{"formula": "CrWTiHf2N5", "sg": "Imm2, No. 44", "xc": "SevenNet-0 (machine-learned potential)", "remark": "doubtful: the cell and its end members may not have kept one structure", "E_mix (ref. Cr2TiHf2N5 and W2TiHf2N5, both Imm2) [meV atom⁻¹]": 10.38}